{"compound": "MoO₂-covered Mo(321)", "system": "1.11 nm² cell", "method": "RPBE//rev-vdW-DF2", "remark": "not checked against measurements", "mean adsorption energy per adsorbate (negative if bound) (0.9 per nm²) [eV]": -6.19, "mean adsorption energy per adsorbate (negative if bound) (2.7 per nm²) [eV]": -6.36, "mean adsorption energy per adsorbate (negative if bound) (3.6 per nm²) [eV]": -6.22, "mean adsorption energy per adsorbate (negative if bound) (4.5 per nm²) [eV]": -6.02, "mean adsorption energy per adsorbate (negative if bound) (5.4 per nm²) [eV]": -5.85, "mean adsorption energy per adsorbate (negative if bound) (8.1 per nm²) [eV]": -5.09}
{"compound": "adlayer of CH₃ on Al/Cu-terminated θ-CuAl₂(101)", "system": "1.41 nm² cell", "method": "RPBE//rev-vdW-DF2", "remark": "not checked against measurements; the surface itself rearranges; at best metastable in rev-vdW-DF2; may be far too high, as forms that rebuild the surface were set aside", "mean adsorption energy per adsorbate (negative if bound) (10.7 per nm²) [eV]": -1.06}
{"compound": "CO-covered Rh(100)", "system": "1.16 nm² cell", "method": "optB88-vdW//rev-vdW-DF2", "remark": "a forced packing, past saturation", "mean adsorption energy per adsorbate (negative if bound) (15.5 per nm²) [eV]": -1.36}